DFT results

Within PBEsol ΔSCF on r2SCAN+rVV10 geometries, an N atom (in a molecule with no bond to the surface; bonded to 2 C and Si; accepting an H bond from O) of intact adsorbed SiH3(NEt2) on α-cristobalite SiO2(101) surface with 4.9 single silanol groups per nm² (coverage 0.61 × 10¹⁴ cm⁻²) (remark: not checked against measurements) is found to have a core-level N 1s binding-energy shift (relative to N bonded to 2 C and Si in gaseous SiH3(NEt2)) of 0.42 eV.
An N atom (in C8H25N4Sn; bonded to H, 2 C and Sn) of reacted Sn(NMe2)4 (turned into C8H25N4Sn (with H from the slab, on Hf and O)) on (-111) face of monoclinic-phase HfO2 hydroxylated to 2.3 terminal and 2.3 bridging OH nm⁻² with 2.3 coadsorbed H2O nm⁻² (coverage 0.76 × 10¹⁴ cm⁻²) was studied in HSE06 ΔSCF on r2SCAN+rVV10 geometries (remark: not checked against measurements; other products may be lower), where its core-level N 1s binding-energy shift (relative to N bonded to 2 C and Sn in gaseous Sn(NMe2)4) equals 1.49 eV.